{"compound": "Ti2GaN", "space_group": "R3m", "method": "r²SCAN", "quadrupole coupling size (N) [MHz]": 0.104, "highest NQR line (N) [MHz]": 0.078}
{"compound": "triclinic C13H9N2O3ReS", "space_group": "P-1, No. 2", "method": "r2SCAN+rVV10", "quadrupole coupling size (S) [MHz]": 28.6, "highest NQR line (S) [MHz]": 15.7}
{"compound": "tetragonal SrLa2SnO", "space_group": "P4/mmm, No. 123", "method": "r2SCAN+rVV10", "quadrupole coupling size (La) [MHz]": 67.1, "highest NQR line (La) [MHz]": 14.2, "field gradient Vzz (O) [×10²¹ V/m²]": 1.28, "field gradient's asymmetry (O)": 0.00, "quadrupole coupling size (O) [MHz]": 0.795, "highest NQR line (O) [MHz]": 0.239}
{"compound": "monoclinic Na4EuGe2S6", "space_group": "C2, No. 5", "method": "r²SCAN", "quadrupole coupling size (Ge) [MHz]": 28.5, "highest NQR line (Ge) [MHz]": 4.74}